[r2SCAN] Sc3Cu4Si4 in Immm, (121) slab: work function = 4.32 eV
[r²SCAN+U+rVV10, with HSE06's ε∞] monoclinic gadolinium molybdate: static permittivity = 12.0 [experimental value: Gd2Mo3O12 (Pba2): static permittivity 10 (298 K, constant stress)]